Simulation summary

r²SCAN run on BaYZn₃GaO₇ (space group #186) finished: mean electron effective mass = 0.34 electron masses
r²SCAN run on CaPdZnGa (space group #160) finished: states at the Fermi level = 0.51 per eV per atom
r2SCAN+rVV10 run on KNa₂IrCl₆ (space group #146) finished: field gradient Vzz (K) = 0.30 ×10²¹ V/m², field gradient's asymmetry (K) = 0.00, quadrupole coupling size (K) = 0.443 MHz, highest NQR line (K) = 0.221 MHz
r²SCAN run on Yb₂Ni₂₁B₆ (space group #225) finished: magnetisation = 0.10 T, spin polarisation at Fermi level = -53 %
r2SCAN shifted to the HSE06 gap run on CsGeH₃ (space group #62) finished: refractive index at 589 nm (along a) = 1.90, refractive index at 589 nm (along b) = 1.92, refractive index at 589 nm (along c) = 1.92
r2SCAN+rVV10 run on Y6IrTe5 (space group C2/m) finished: formation energy = -1.53 eV per atom
r²SCAN run on Sc₅MgPd₆ (space group #71) finished: electrons per atom (filled shells, Sc 3d) = 1.8, band centre from the Fermi level (filled shells, Sc 3d) = -2.48 eV, electrons per atom (filled shells, Pd 4d) = 9.3, band centre from the Fermi level (filled shells, Pd 4d) = -3.64 eV
r²SCAN run on ThPa2O6 (space group P-3m1) finished: mean Bader charge (Th) = 2.73 e, mean Bader charge (Pa) = 2.71 e, mean Bader charge (O) = -1.36 e